Computed values

Crystal	Symmetry	Theory	Result
Hf<sub>4</sub>Zr<sub>3</sub>ScAl<sub>12</sub>	P1	PET-OMat-S (machine-learned potential)	shear modulus (VRH average) 67.32 GPa; Hill Young's modulus E<sub>H</sub> 166.6 GPa; maximum zone-centre phonon frequency ω<sub>max</sub> of the modelled cell 381.4 cm⁻¹; mixing energy relative to HfZrAl<sub>3</sub> and HfScAl<sub>3</sub> in the C2 structure 1.252 meV per atom; Poisson's ratio (Voigt–Reuss–Hill average) 0.237; aggregate compressional wave velocity V<sub>P</sub> 5.678 km/s
MgScNO	P4/mmm	r2SCAN meta-GGA	shear modulus (VRH average) 147.0 GPa; Hill Young's modulus E<sub>H</sub> 349.9 GPa; c<sub>11</sub> 393.0 GPa; c<sub>12</sub> 64.07 GPa; c<sub>13</sub> 105.5 GPa; c<sub>33</sub> 358.0 GPa
WSnS3Se	Imm2	MACE-MPA-0 (machine-learned potential)	shear modulus (VRH average) 24.25 GPa; Hill Young's modulus E<sub>H</sub> 61.24 GPa; Poisson's ratio (Voigt–Reuss–Hill average) 0.263; aggregate compressional wave velocity V<sub>P</sub> 3.619 km/s; v<sub>t</sub> (polycrystal) 2.052 km/s; θ<sub>D</sub>^el 239.0 K
Nb<sub>3</sub>GaN	Cmcm	PET-OMat-S (machine-learned potential)	shear modulus (VRH average) 79.43 GPa; Hill Young's modulus E<sub>H</sub> 208.7 GPa; maximum zone-centre phonon frequency ω<sub>max</sub> of the modelled cell 580.6 cm⁻¹; Poisson's ratio (Voigt–Reuss–Hill average) 0.313; aggregate compressional wave velocity V<sub>P</sub> 6.016 km/s; v<sub>t</sub> (polycrystal) 3.136 km/s
Zr5Ti3Co2Ag6	I4mm	EAM (force field)	shear modulus (VRH average) 31.98 GPa; Hill Young's modulus E<sub>H</sub> 87.86 GPa; maximum zone-centre phonon frequency ω<sub>max</sub> of the modelled cell 267.8 cm⁻¹; mixing energy relative to Ti<sub>4</sub>CoAg<sub>3</sub> and Zr<sub>4</sub>CoAg<sub>3</sub> in the P4/mmm structure -16.50 meV per atom; Poisson's ratio (Voigt–Reuss–Hill average) 0.374; aggregate compressional wave velocity V<sub>P</sub> 4.521 km/s
ordered Ga<sub>0.75</sub>Al<sub>0.125</sub>In<sub>0.125</sub>As<sub>0.75</sub>Sb<sub>0.25</sub>	Pm	PET-MAD-S 1.6 (machine-learned potential)	shear modulus (VRH average) 34.59 GPa; Hill Young's modulus E<sub>H</sub> 86.82 GPa; maximum zone-centre phonon frequency ω<sub>max</sub> of the modelled cell 349.4 cm⁻¹; mixing energy relative to Ga<sub>3</sub>AlAs<sub>3</sub>Sb and Ga<sub>3</sub>InAs<sub>3</sub>Sb in the R3m structure -1.009 meV per atom; Poisson's ratio (Voigt–Reuss–Hill average) 0.255; empirically estimated Vickers hardness 5.223 GPa
ScPdIn<sub>2</sub>	Cmcm	MACE-MPA-0 (machine-learned potential)	shear modulus (VRH average) 22.83 GPa; Hill Young's modulus E<sub>H</sub> 62.86 GPa; Poisson's ratio (Voigt–Reuss–Hill average) 0.377; aggregate compressional wave velocity V<sub>P</sub> 3.908 km/s; v<sub>t</sub> (polycrystal) 1.739 km/s; θ<sub>D</sub>^el 211.9 K
Pt4Ag5	I4/mmm	EAM (force field)	shear modulus (VRH average) 45.64 GPa; Hill Young's modulus E<sub>H</sub> 124.5 GPa; c<sub>11</sub> 201.8 GPa; c<sub>12</sub> 97.03 GPa; c<sub>13</sub> 144.0 GPa; c<sub>33</sub> 227.2 GPa